DFT results

At the RPBE level, the Σ13 (510)[001] symmetric tilt grain boundary in CsCl-type NiAl (remark: not checked against measurements) shows a separation work of 3.01 J m-2.
According to DFT-PBEsol, the Σ9 (221)[1-10] symmetric tilt grain boundary in bcc Ta (remark: not checked against measurements; the work of separation may be too high; may not be converged; may depend on the cell's size) has a separation work of 4.48 J m-2.
According to DFT-PBEsol, the Σ79 (10 7 3)[-111] symmetric tilt grain boundary in bcc W (remark: not checked against measurements) has a separation work of 5.03 J m-2.
According to DFT-PBEsol, the Σ3 (112)[1-10] symmetric tilt grain boundary in rock-salt TiC (remark: not checked against measurements) has a separation work of 5.21 J m-2.